Simulation summary

InGaZnO4 in the amorphous phase, Ga atom (bonded to 5 O; to 6 O without the defect; 2.13 Å from the defect) at an O vacancy (charge +2; the missing O was bonded to 2 In and 1 Ga; nearest metals Ga at 2.1 Å, In at 2.5 Å, In at 2.5 Å, Ga at 2.6 Å and Ga at 3.3 Å) / r²SCAN (remark: such values missed their lab check; a learned potential made the glass) / nuclear quadrupole coupling constant C_Q of ⁷¹Ga: 17.4 MHz / electric field gradient asymmetry parameter: 0.78